DFT results

Compound & Symmetry & System & Functional & Remark & Result \\
\hline
EtOH adsorbed on hydroxylated wurtzite ZnO(0001), with 5.6 bridging OH per nm² & - & coverage 0.92 per nm², reacted: split into C2H5O (on Zn) and H (on O), 1 O-H bond opened & HSE06-D3//r2SCAN+rVV10 & not checked against measurements; the slab has an unscreened polarization field; other products may be lower & adsorption energy with surface reaction, referenced to the gas-phase molecule (exothermic negative) -1.41 eV \\
amorphous In-Ga-Zn oxide (In:Ga:Zn = 4:2:3) & - & O atom (bonded to 2 In and 1 Ga; 2.79 Å from the defect) at interstitial H (charge -1; as H on metal; nearest metals In at 1.8 Å, Zn at 2.3 Å, In at 2.8 Å, Zn at 3.0 Å and Zn at 3.1 Å) & r2SCAN meta-GGA & such values missed their lab check; a learned potential made the glass; usually not the lowest form at this charge & ¹⁷O QCC (C_Q) 4.52 MHz; electric-field-gradient (EFG) asymmetry η 0.41 \\
SiBrCl_ad → SiCl_ad + Br_ad on TiSi$_2$(021) (C49 phase, Si termination, axes b > c > a) & - & - & r2SCAN+rVV10//rev-vdW-DF2 & not checked against measurements & reaction energy at infinite separation of the adsorbed species -0.81 eV \\
rutile TiO$_2$–SiO$_2$ with (100) superlattice ordering & - & 1 and 1 cation planes in turn, stress-free, space group Cmmm, the ideal rutile cell's axes & PBEsol on r2SCAN+rVV10 geometries & not checked against measurements & mean Born dynamical charge of titanium in the a direction 4.50 e; average Ti Born charge Z* parallel to b 4.50 e; mean Z*$_{cc}$(Ti) 7.55 e; mean Born dynamical charge of silicon in the a direction 5.09 e; average Si Born charge Z* parallel to b 5.09 e; mean Z*$_{cc}$(Si) 4.19 e \\
the gas-phase reaction Si(CH3)3(OCH3) + SiH(OSiH3)3 → SiH(CH3)3 + Si(OCH3)(OSiH3)3 & - & second reactant: a molecular model of a hydride; surface modeled: silica & ωB97X-D3(BJ) & - & change in entropy from reactants to products at 298 K and 1 bar 5.8 J/(mol K); ΣZPE(products) − ΣZPE(reactants) -1.0 kJ mol⁻¹ \\
bare W(110) surface & - & reaction Hf(NMe2)4 → Hf(NMe2)3* + NMe2* (Hf(NMe2)4 = tetrakis(dimethylamido)hafnium) at a full inhibitor layer of butyl(dimethylamino)dimethylsilane (bound by SiMe2(nBu)(NMe2) → SiC8H20N* + ½ H2; 2.0 per nm²), 1.48 nm² supercell, gas pressure 10 Pa & transition-state theory on r2SCAN+rVV10 & not checked against measurements; with estimated vibrations & log10 A (s⁻¹), reaction from the adsorbed state, 250 °C 8.2; log10 of the first-order rate constant for reaction of the adsorbed species, in s⁻¹, at 250 °C -15.4 \\
Co grown pseudomorphically on Pd(111) & - & - & r2SCAN+rVV10 & - & epitaxial strain vs. relaxed hcp (0001) of the film material (tension > 0) 11.6 % \\
amorphous In2O3 & - & O atom (bonded to 4 In; 2.66 Å from the defect) at an O vacancy holding two H (charge +2; as one H on metal and a hydroxyl; the missing O was bonded to 4 In; nearest metals In at 1.9 Å, In at 2.2 Å, In at 2.3 Å, In at 2.5 Å and In at 3.7 Å) & LAK on r2SCAN geometries & such values missed their lab check; a learned potential made the glass & ¹⁷O QCC (C_Q) 2.82 MHz \\
gas-phase reaction RhCp(CO)(OH2) → RhCp(CO) + H2O & - & - & a collision-limit estimate on CCSD(T)//PBE0-D3(BJ) & not checked against measurements; a ground state's spin is unsure & log10 of the upper limit to the high-pressure-limit rate constant (s⁻¹) at 200 °C 8.8; log10 of the upper limit to the high-pressure-limit rate constant (s⁻¹) at 300 °C 10.2; log10 of the upper limit to the high-pressure-limit rate constant (s⁻¹) at 400 °C 11.2 \\
second transition state in the aqueous cleavage of the Si-O bond of Si(C2H5)(OH)2-OSiH3 (a cluster model of a low-k film or a silane's monolayer) by acid hydrolysis with H3O⁺ & - & 3 further explicit waters, etchant at 1 mol/L, associative path; at this point: Si-O breaks and H transfer & B3LYP-D4/C-PCM & - & Si-O bond distance (bond to the leaving group) 2.136 Å; imag. freq. (abs. value) 518 1/cm \\
bare Ru(0001) & - & reaction MoCl5 → MoCl4* + Cl* at a full inhibitor layer of pyridine (bound by pyridine → pyridine*; 2.5 per nm²), 1.57 nm² cell, gas at 10 Pa & transition-state theory on optB88-vdW//r2SCAN+rVV10 & not checked against measurements; includes a rearrangement of the surface; the inhibitors move aside, over an unknown barrier; with estimated vibrations & log10 of the net rate per site in s⁻¹ at 250 °C, ignoring competing reactions 4.1; log10 of the net rate per site in s⁻¹ at 400 °C, ignoring competing reactions 4.1; log10 of the net rate per site in s⁻¹ at 550 °C, ignoring competing reactions 4.0 \\
hydroxylated α-quartz SiO$_2$(0001) with 9.7 geminal silanols per nm² & - & etch step (*O)2Si(OH)2 + HBr(g) → (*O)2SiBr(OH) + H2O(g) (HBr replacing OH), simulation cell with a 1.44 nm² cross-section parallel to the surface & r2SCAN+rVV10 & this method missed its lab check on barriers & ΔE‡ relative to the adsorbed state 0.98 eV; E$_{TS}$ relative to the separated reactants 0.70 eV; energy barrier of the back reaction from the adsorbed products 0.42 eV; max_(i<j) (E$_j$ − E$_i$) along the reaction path, including desorption 0.98 eV \\
InGaZnO$_4$ (indium gallium zinc oxide) & P2/m, No. 10 & V$_{Zn}$–V$_{O}$ pair, Ga and Zn ordered in rows, charge +1, spin 1/2, on the O site with 2 Ga and 2 Zn at a mean 1.99 Å, about C1 symmetry, nucleus: Zn with 4 O at 1.96 to 2.03 Å, 4.41 Å from the atom with the most spin & HSE06 hybrid DFT & the isotropic part lacks core polarization & ⁶⁷Zn HFC tensor eigenvalue of least magnitude -2.06 MHz; ⁶⁷Zn principal hyperfine coupling constant (intermediate in magnitude) -2.90 MHz; principal component of A(⁶⁷Zn) with the largest absolute value -3.51 MHz \\
perovskite BaTiO3 with 3 Zr for Ti in 8 formula units & - & one quasi-random cell, stress-free, space group Cm, pseudocubic axes a ≤ b ≤ c & r2SCAN+rVV10 & not checked against measurements & a 4.049 Å; length of lattice vector b 4.105 Å; unit cell parameter c 4.105 Å; volume per formula unit 68.22 Å3; average bond angle at anions shared by neighboring octahedra 173.7 °; max(abs(α − 90°), abs(β − 90°), abs(γ − 90°)) 0.2 ° \\
perovskite-phase CaZrO$_3$ & - & film orientation: (111), biaxial strain: 0%, SG: P21/c, axes: pseudocubic a ≤ b ≤ c, T: 0 K, single domain, constant strain & DFT-LDA & not checked against measurements & ΔD/(ε$_0$ ΔE) normal to the film between E = ±1 MV/cm 38.1; out-of-plane induced polarization at 1 MV/cm 3.29 μC/cm2; capacitive energy density at 1 MV/cm (E ⊥ film plane) 1.64 J/cm³ \\
pristine (100) surface of TiN & - & reaction MoF6 → MoF5* + F* at a full inhibitor layer of acetic acid (bound by AcOH → C2H3O2* + ½ H2; 5.6 per nm²), 1.78 nm² supercell, gas pressure 10 Pa & transition-state theory on rev-vdW-DF2//r2SCAN+rVV10 & not checked against measurements; each molecule is taken to wait as the bound ion; from a constrained structure, not a true saddle; its electronic state is in doubt; other bonds change too; the adsorbed precursor is ionized, so this holds only at about one per cell; the inhibitors move aside, over an unknown barrier; the product can fall back, so it assumes a further step that takes 1 s; the top may be a constrained point on the way into the layer; with estimated vibrations & log10 of the net rate per site in s⁻¹ at 250 °C, ignoring competing reactions -4.5; log10 of the net rate per site in s⁻¹ at 400 °C, ignoring competing reactions -4.1; log10 of the net rate per site in s⁻¹ at 550 °C, ignoring competing reactions -5.7 \\